low-density amorphous structure of InGaZnO$_4$ at 5.53 grams per cubic centimetre, O atom (neighbours Ga at 2.00 Å (which has 5 O), In at 2.11 Å (4 O), Zn at 2.14 Å (4 O), In at 2.26 Å (5 O); 2.76 Å from the defect) at an O vacancy (charge +2; the missing O was bonded to 2 In, 1 Ga and 1 Zn; nearest metals Ga at 2.0 Å, Zn at 2.0 Å, In at 2.2 Å, In at 2.7 Å and In at 2.8 Å) by r2SCAN with a full core hole (remark: such values missed their lab check; a learned potential made the glass) → shift of the onset of the O K-edge absorption (relative to the same atom without the defect) 0.25 eV, shift of the centroid of the O K-edge absorption (relative to the same atom without the defect) -0.15 eV
amorphous InGaZnO_x (In/Ga/Zn molar ratio 1/4/1), O atom (of a hydroxyl; neighbours Ga at 1.87 Å (which has 4 O), In at 2.25 Å (6 O); H at 0.971 Å; 0.97 Å from the defect) at interstitial H (charge +1; as a hydroxyl; nearest metals Ga at 2.3 Å, In at 2.8 Å, Ga at 3.0 Å, Zn at 3.1 Å and Ga at 3.2 Å) by LAK with a full core hole on r2SCAN geometries (remark: such values missed their lab check; a learned potential made the glass; includes a lasting rearrangement of the glass) → shift of the onset of the O K-edge absorption (relative to the same atom without the defect) 2.28 eV, shift of the centroid of the O K-edge absorption (relative to the same atom without the defect) 0.39 eV